Calculated properties

Crystal; Space group; System; Functional; Remark; Result
A15 niobium-germanium; -; S in dilute solid solution; DFT (r2SCAN); "it replaces Ge; with a chemical potential of -1.53 eV for the replaced atom"; ΔH_sol (elemental solute reference) -1.31 eV
C15 LaNi2; Fd-3m; dilute Cu solute; DFT (r2SCAN); "it replaces La; with a chemical potential of -0.23 eV for the replaced atom"; ΔH_sol (elemental solute reference) -0.05 eV
delta-tungsten mononitride; P-6m2, no. 187; S in dilute solid solution; DFT (r2SCAN); "it replaces N; with a chemical potential of -0.94 eV for the replaced atom"; ΔH_sol (elemental solute reference) 0.99 eV
orthorhombic SRO; -; Co in dilute solid solution; DFT (r2SCAN); "it replaces Ru; with a chemical potential of -1.27 eV for the replaced atom"; ΔH_sol (elemental solute reference) -2.02 eV
B20 iron germanide; P213, no. 198; As in dilute solid solution; DFT (r2SCAN); "it replaces Ge; with a chemical potential of 0.0 eV for the replaced atom"; ΔH_sol (elemental solute reference) 0.13 eV
FeB-type titanium monosilicide; Pnma, no. 62; Ta in dilute solid solution; DFT (r2SCAN); "it replaces Ti; with a chemical potential of -1.54 eV for the replaced atom"; ΔH_sol (elemental solute reference) -1.07 eV
4H-silver; P63/mmc, no. 194; Cu in dilute solid solution; DFT (r2SCAN); it replaces Ag; "ΔH_sol (elemental solute reference) 0.43 eV; solution energy at the solubility limit 0.43 eV; misfit volume ΔV -5.3 Å³ per solute atom"
hafnium indium carbide MAX phase; -; Ag in dilute solid solution; DFT (r2SCAN); "it replaces In; with a chemical potential of -0.94 eV for the replaced atom"; ΔH_sol (elemental solute reference) 0.42 eV
ScGe2; Cmcm; dilute S solute; DFT (r2SCAN); "it replaces Ge; with a chemical potential of 0.0 eV for the replaced atom"; ΔH_sol (elemental solute reference) -1.07 eV
gold (Au); Fm-3m, no. 225; Sn in dilute solid solution; DFT (r2SCAN); it replaces Au; "ΔH_sol (elemental solute reference) 0.09 eV; solution energy at the solubility limit 0.35 eV; misfit volume ΔV 5.1 Å³ per solute atom; vacancy–solute binding energy at the most strongly binding neighbor site 0.18 eV"
Zr3Al3C5; P63/mmc; dilute S solute; DFT (r2SCAN); "it replaces C; with a chemical potential of -0.48 eV for the replaced atom"; ΔH_sol (elemental solute reference) -1.13 eV
TaN; P-62m; dilute Sn solute; DFT (r2SCAN); "it replaces Ta; with a chemical potential of -1.69 eV for the replaced atom"; ΔH_sol (elemental solute reference) 2.81 eV